Simulation summary

| crystal | space group | system | theory | remark | result | experiment |
|---|---|---|---|---|---|---|
| Nb2VCr intermetallic | P4/mmm, No. 123 | - | r²SCAN | - | lowest optical-branch frequency at the BZ center (negative for an imaginary mode) 108.6 cm^-1 | - |
| Zr3Pd3Al2Ga | Ama2 | - | GGA-PBEsol | - | 589 nm reflectivity 58.98 %; index of refraction at 589 nm 3.508; imaginary refractive index (589 nm) 3.727; index of refraction at 193 nm 1.385; imaginary refractive index (193 nm) 2.025 | - |
| S (elemental sulfur) | P42/mnm, No. 136 | - | r²SCAN+D3(BJ) | doubtful: the k-mesh, or the interpolation on it, may be too coarse | calculated density 2.314 g cm⁻³; mean nearest-neighbour distance 1.877 Å; unit-cell parameter a 5.602 Å; c lattice constant 2.933 Å; average first-shell bond length around the S site 1.877 Å | S (rhombic α, Fddd): density 2.07 g/cm³ (293 K) |
| Sr2AgO2I | R-3m, No. 166 | - | r²SCAN | - | strong-absorption onset (α = 10 μm⁻¹) 3.514 eV; 589 nm reflectivity 13.00 %; index of refraction at 589 nm 2.128; imaginary refractive index (589 nm) 0.000; index of refraction at 193 nm 2.317; imaginary refractive index (193 nm) 0.941 | - |
| NiSn4 intermetallic | P3121, No. 152 | - | r²SCAN | - | V/N 23 Å³ per atom | - |
| Cd2Hg3S2Se3 | Cm, No. 8 | (100) biaxial strain, ε = -2.4% | GGA-PBEsol | - | V/N 27 Å³ per atom | - |
| Sn6GeSi5 | P3m1 | +1.5% biaxial strain in the (11-20) plane, other dimensions held | PET-MAD-S 1.6+D3(BJ) (machine-learned potential) | - | E_strain 4.836 meV/atom; average in-plane stress (tensile positive) 1.852 GPa | - |
| TaW6Co intermetallic | P4/mmm, No. 123 | cell parameters taken from TaW6Mo | r²SCAN+rVV10 | - | DOS within ~0.2 eV of EF 0.497 states/eV per atom; degree of spin polarisation around EF 8.76 %; highest spin magnetic moment among all atomic sites 1.826 Bohr magnetons | - |
| BaTi2AlO6 | Cm | -2% uniaxial strain along [001] | r²SCAN | - | net magnetization 0.1 μB/atom | - |
| AgAlGeS4 | C2, No. 5 | - | PBE0 | - | calculated energy gap 3.2 eV | - |
| Pd4AgAuSn2 | P4/nmm | - | r²SCAN | - | V/N 17 Å³ per atom | - |
| BiSF | P3m1, No. 156 | - | rev-vdW-DF2 | - | V/N 21 Å³ per atom | - |